{"formula": "rhombohedral La1 Li1 Te2", "sg": "R-3m, no. 166", "xc": "r²SCAN+D4", "mean atomic volume [Å3/atom]": 31.7}
{"formula": "orthorhombic Pb1 Sn1 Ti6", "sg": "Amm2, no. 38", "xc": "MACE-MPA-0 (machine-learned potential)", "mean atomic volume [Å3/atom]": 18.3}
{"formula": "MgCdZn2Se4", "sg": "I-42m", "xc": "PBEsol", "mean atomic volume [Å3/atom]": 24.6}
{"formula": "orthorhombic ordered SrRu2GeAs0.5P0.5", "sg": "Amm2, no. 38", "case": "(100) in-plane biaxial strain of -1%", "xc": "AM05", "mean atomic volume [Å3/atom]": 18.0}